Calculated properties

| crystal | symmetry | system | theory | result |
|---|---|---|---|---|
| Rb2LiGaF6 (rubidium lithium gallium fluoride) | Fm-3m | - | N12 | lowest optical phonon at the zone centre (negative if imaginary) 102.7 cm⁻¹; mean electronic relative permittivity 2.162; long-wavelength refractive index (mean over directions) 1.470; birefringence (extraordinary less ordinary index) 0.000 |
| BaZnO2 (barium zinc oxide) | R-3m | 2 GPa | DFT-PBEsol | lowest optical phonon at the zone centre (negative if imaginary) 105.1 cm⁻¹; mean lattice thermal conductivity at 300 K 7.352 W/(m K); lattice thermal conductivity across the c axis at 300 K 6.400 W/(m K); lattice thermal conductivity along the c axis at 300 K 9.258 W/(m K); mean lattice thermal conductivity at 300 K with a single isotope of each element 7.412 W/(m K) |
| Cs3Cd2Cl7 (cesium cadmium chloride) | I4/mmm | - | DFT-r2SCAN | lowest optical phonon at the zone centre (negative if imaginary) 28.38 cm⁻¹; mean electronic relative permittivity 2.902; long-wavelength refractive index (mean over directions) 1.704; birefringence (extraordinary less ordinary index) -0.020 |
| Sc2Ni2Ge (scandium nickel germanide) | Immm | +1% equibiaxial strain in (010) | DFT-PBEsol | lowest optical phonon at the zone centre (negative if imaginary) 113.3 cm⁻¹ |